Calculated properties

## the reaction CHCHCHC* → CCHCHC* + H* on Al/Ir-terminated IrAl(110)
rev-vdW-DF2 results
remark: this method missed its lab check
forward activation barrier from the adsorbed reactant: 0.34 eV

## the reaction cyclo[C(CH2CH3)CH2CH2CH2CH2CH]* → cyclo[C(CH2CH3)CH2CH2CH2CHCH]* + H* on Mo(321)
rev-vdW-DF2 results
remark: not checked against measurements
reaction energy at infinite separation of the adsorbed species: -0.83 eV

## O-vacancy defect near the interface of an amorphous Al2O3 film on amorphous InGa3Zn2O8, 1.6 Å into the amorphous InGa3Zn2O8 from interface 2, at a site bonded to 1 Ga + 2 Zn
HSE06 results
remark: one site in one model
net spin magnetic moment in charge state +2: 0.00 Bohr magnetons
closest Ga···Zn approach across the vacancy at charge state +2: 3.09 Å

## amorphous In-Zn oxide (In:Zn = 1:3), H atom (neighbours Zn at 1.57 Å (which has 3 O), In at 2.09 Å (6 O); nearest O at 2.26 and 2.45 Å) at an O vacancy holding one H (charge -1; as H on metal; the missing O was bonded to 1 In and 3 Zn; nearest metals In at 1.4 Å, Zn at 1.8 Å, Zn at 2.1 Å, Zn at 2.7 Å and Zn at 3.3 Å)
r2SCAN results
remark: such values missed their lab check, which had only other elements; a learned potential made the glass; it may ionize in a larger cell; metals trap two of the electrons, and in HSE06 such forms are almost never as stable as charge +1
²H NMR quadrupolar coupling parameter C_Q: 0.065 MHz
quadrupolar asymmetry: 0.32